Calculated properties

When SnSi₂CGe₂ (Imm2) ((100) biaxial strain, ε = +3.6%) is calculated with PBE, the distance from Sn to its farthest first-shell neighbor is 2.326 angstrom and the out-of-plane strain ε⊥ for the (100) orientation is -1.314 %.